At the r²SCAN+rVV10//rev-vdW-DF2 level, RuCl₂ on Si-precovered (14.4 Si/nm²) Ru/Si-terminated CsCl-type RuSi(110) (surface cell area 0.97 nm²) (remark: the same calculation in rev-vdW-DF2 missed its lab check on clean surfaces; the surface itself rearranges; an adsorbed state may be short-lived) shows a formation energy with Ru(s), HCl(g) and H₂(g) as reference states of -2.06 eV and an E_ads − E_ads(clean surface), positive if weaker of -0.77 eV.

At the optB88-vdW//rev-vdW-DF2 level, CH₃O on Ir(111) with 2.5 Me-amd nm⁻² preadsorbed (1.61 nm² cell, Me-amd: N,N'-dimethylacetamidinate) (remark: the same calculation in rev-vdW-DF2 missed its lab check on clean surfaces) shows a formation energy taking CH₄(g), H₂O(g) and H₂(g) as reference states of 0.96 eV.

At the rev-vdW-DF2 level, SiHI₂ on Si-terminated CoSi₂(111) with 9.0 Cl atoms per nm² preadsorbed (surface cell area 1.12 nm²) (remark: this method missed its lab check on clean surfaces; may include a further rebuilding of the surface) shows a formation energy taking HI(g), SiH₄(g) and H₂(g) as reference states of -0.40 eV.

According to HISS, interstitial O near the interface of SiO2 on the polar faces of 4H-SiC (0.3 Å into the 4H-SiC from interface 1, the Si face, (0001), of 4H-SiC against SiO2, bonded to 1 C + 1 Si at charge 0, bonded to 2 Si at charge -2, Fermi level at the VBM of 4H-SiC, against O2 molecules) (remark: one site in one model; its rebonding leaves an atom further out short of a bond; not checked against measurements) has an E^f (q = -1) of 2.83 eV.